- Sn on Zr's site in amorphous ZrB2, mean over sites: PBEsol on r2SCAN geometries (remark: not checked against measurements; a learned potential made the glass) substitution energy (against bulk Sn and bulk Zr) 3.46 eV
- SiOₓ glass (x = 1.75, simulated as Si<sub>40</sub>O<sub>70</sub>), reaction Si-Si + HCl → Si-Cl + H-Si of one molecule with one Si-Si bond, single site chosen for a low-energy TS: bond length 2.35 Å, Si under attack bound to 3 O and 1 Si, departing Si bound to 3 O and 1 Si with angles of 105°, 112° and 116° to that bond: PBE0-D3(BJ) on r2SCAN+rVV10 geometries (remark: barely checked against measurements; the glass is a bond-switching model; other bonds change too; probably about 0.2 eV too low, to judge by coupled cluster on molecules) transition-state energy (relative to the free gas and the empty glass) 1.10 eV, activation barrier (from the molecule's lowest state beside the bond) 1.55 eV
- the reaction SiH3N(CH3)2* → SiH2N(CH3)2* + H* on Ru/Si-terminated CsCl-type RuSi(110) precovered with 2.1 tmm per nm², 0.97 nm² cell, tmm: trimethylenemethane: harmonic transition-state theory on RPBE//rev-vdW-DF2 (remark: may be too fast, as any rise to the separated fragments isn't counted) log10 of the reaction probability per collision from the gas (300 °C, if the layer doesn't block it) -2.3
- amorphous indium gallium zinc oxide with an atomic ratio of In:Ga:Zn = 5:1:3, O atom (neighbours Zn at 1.99 Å (which has 4 O), In at 2.21 Å (5 O), In at 2.26 Å (6 O), In at 2.35 Å (6 O)), pristine, quenched model 6, 1 eV broadening, energies calibrated against the measured ZnO peak: r2SCAN with a full core hole (remark: such values missed their lab check; a learned potential made the glass) onset of the O K-edge absorption (where the cross-section reaches 0.25 Mb) 531.38 eV, centroid of the O K-edge absorption (over 528 to 548 eV) 537.93 eV, peak energy of the O K-edge absorption (1st of 3 peaks) 532.9 eV, peak energy of the O K-edge absorption (2nd of 3 peaks) 536.9 eV, peak energy of the O K-edge absorption (3rd of 3 peaks) 543.8 eV